DFT results

AK13 run on Zn₆TeS₄Se (No. 8) finished: mh* (harmonic average over directions) = 0.604 mₑ
TASK run on Mg₂CdP₂ (No. 156) finished: mh* (harmonic average over directions) = 0.417 mₑ
r²SCAN run on Ba₂CuAgO₈ (No. 1) (remark: doubtful: two programs disagree under PBEsol) finished: mh* (harmonic average over directions) = 2.779 mₑ
rVV10 run on La2IBr5 (Cm) finished: mh* (harmonic average over directions) = 0.801 mₑ, Voigt–Reuss–Hill shear modulus = 12.17 GPa, Young's modulus (Voigt–Reuss–Hill average) = 31.34 GPa, highest Γ-point phonon frequency of the simulation cell = 157.4 cm-1, energy relative to the composition-weighted average of LaI₃ and LaBr₃ in their Cmcm forms = 8.609 meV per atom, Poisson's ratio (Voigt–Reuss–Hill average) = 0.287
WC run on NaK₃ZrSe₄ (No. 215) (remark: doubtful) finished: mh* (harmonic average over directions) = 6.972 mₑ
r²SCAN run on AcAgOTe (No. 129) finished: mh* (harmonic average over directions) = 0.400 mₑ
PBEsol run on SrMgNI (No. 164) (remark: doubtful) finished: mh* (harmonic average over directions) = 2.829 mₑ
r²SCAN run on Rb₂NaTeH (No. 123) finished: mh* (harmonic average over directions) = 0.727 mₑ
HSE06 run on SrNi2F6 (P-31m) (remark: doubtful) finished: mh* (harmonic average over directions) = 7.641 mₑ
PBEsol run on In₂Ga₂AlN₅ (No. 160) finished: mh* (harmonic average over directions) = 0.276 mₑ
PBEsol run on CsRbAlGaS₄ (No. 5) finished: mh* (harmonic average over directions) = 1.808 mₑ, Voigt–Reuss–Hill shear modulus = 8.06 GPa, Young's modulus (Voigt–Reuss–Hill average) = 20.76 GPa, highest Γ-point phonon frequency of the simulation cell = 468.5 cm-1, energy relative to the composition-weighted average of CsRbAl₂S₄ and CsRbGa₂S₄ in their C2 forms = 0.990 meV per atom, Poisson's ratio (Voigt–Reuss–Hill average) = 0.288
rev-vdW-DF2 run on TlTeS (No. 1) finished: mh* (harmonic average over directions) = 0.207 mₑ, Voigt–Reuss–Hill shear modulus = 11.14 GPa, Young's modulus (Voigt–Reuss–Hill average) = 27.84 GPa, Poisson's ratio (Voigt–Reuss–Hill average) = 0.249, polycrystalline longitudinal sound velocity = 2.251 km/s